DFT results

HSE predicts that P on Mg's site in MgO [Fm-3m] (charge +3) has an onsite force constant Φii of the phosphorus atom along any direction of 35.4 eV/Å².
r²SCAN predicts that P at the In position (PIn) in cubic In2O3 (In site with C2 symmetry, charge state +2) has a smallest eigenvalue of the on-site force-constant matrix of P of 44.9 eV/Å², an intermediate principal value of the onsite force-constant tensor Φii of the phosphorus atom of 48.5 eV/Å² and a P self-force constant along the stiffest principal axis of 59.8 eV/Å².
HSE gives P at the O position (PO) in wurtzite OZn [P63mc, No. 186] (charge state q = 0, spin S = 1/2) a smallest eigenvalue of the on-site force-constant matrix of P of 9.3 eV/Å², an intermediate principal value of the onsite force-constant tensor Φii of the phosphorus atom of 11.8 eV/Å² and a P self-force constant along the stiffest principal axis of 13.3 eV/Å².
HSE predicts that P at the In position (PIn) in GaInO4Zn [R3m, No. 160] (ordered structure, +2 charge state) (remark: its small supercell probably lowers the symmetry) has a smallest eigenvalue of the on-site force-constant matrix of P of 24.1 eV/Å², an intermediate principal value of the onsite force-constant tensor Φii of the phosphorus atom of 27.6 eV/Å² and a P self-force constant along the stiffest principal axis of 27.8 eV/Å².
HSE predicts that P at the O position (PO) in sapphire (Al2O3) (q = +5, off-site relaxation to a geometry resembling P_i + neighboring vacancy) has a smallest eigenvalue of the on-site force-constant matrix of P of 6.6 eV/Å², an intermediate principal value of the onsite force-constant tensor Φii of the phosphorus atom of 40.4 eV/Å² and a P self-force constant along the stiffest principal axis of 54.4 eV/Å².
HSE gives a P interstitial defect (P_i) in ZB AsGa (defect charge of +1) (remark: from a small supercell, whose images affect the defect strongly) a smallest eigenvalue of the on-site force-constant matrix of P of 7.5 eV/Å², an intermediate principal value of the onsite force-constant tensor Φii of the phosphorus atom of 13.7 eV/Å² and a P self-force constant along the stiffest principal axis of 15.0 eV/Å².
GGA-PBEsol predicts that interstitial P in 4H-SiC [P63mc] (4H polytype, charge +3) (remark: from a small supercell, whose images affect the defect strongly; the force constants are rough) has a smallest eigenvalue of the on-site force-constant matrix of P of 20.4 eV/Å², an intermediate principal value of the onsite force-constant tensor Φii of the phosphorus atom of 24.8 eV/Å² and a P self-force constant along the stiffest principal axis of 24.8 eV/Å².
r²SCAN gives P on As's site in cubic BAs [F-43m] (neutral) an onsite force constant Φii of the phosphorus atom along any direction of 20.9 eV/Å².